Simulation summary

compound; symmetry; system; theory; lowest optical phonon at the zone centre (negative if imaginary) [cm⁻¹]; mean electronic relative permittivity; long-wavelength refractive index (mean over directions)
orthorhombic CsAuCdSe2; Cmme; -0.75% (001) biaxial strain; r2SCAN meta-GGA; 34.07; 5.162; 2.272